Calculated properties

- gaseous Ru(CO)4(py), name: tetracarbonyl(pyridine)ruthenium: ωB97X-D3(BJ) max. bond angle C-Ru-N 177 deg